DFT results

amorphous Al₂O₃ with 7.2 OH/nm², MoCl5 adsorbed on a full inhibitor layer of bis(dimethylamino)dimethylsilane (bound by SiMe2(NMe2)2 + H* → SiC4H12N* + C2H7N; 1.8 per nm²), less one molecule per cell,, 1.11 nm² surface unit cell
functional: r2SCAN+rVV10
remark: one patch of a glass that a learned potential made; the slab has a lower form
shortest distance from the molecule's Cl to the surface's H: 2.52 Å
shortest distance from the molecule's Mo to the surface's O: 2.15 Å
height of the precursor Mo atom above the topmost heavy atom of the undisturbed layer: -0.2 Å
Bader charge of the adsorbate: -0.18 e

amorphous SiO₂ with 4.1 OH/nm², SiHCl3 adsorbed, 1.45 nm² surface unit cell
functional: r2SCAN+rVV10
remark: one patch of a glass that a learned potential made; the slab has a lower form
shortest distance from the molecule's Cl to the surface's H: 2.56 Å
Bader charge of the adsorbate: 0.02 e